Task: estimate the rev-vdW-DF2 result for CH3CHCHCH2* → CH2CHCHCH2* + H* on Ru(10-15).
Answer: carbon-hydrogen distance in the activated complex (bond being broken) 1.39 Å, TS imaginary mode frequency with a frozen slab (absolute value) 653 cm-1, net QTAIM charge on the adsorbate in the transition state -0.33 e and ZPVE correction to the forward barrier height -0.12 eV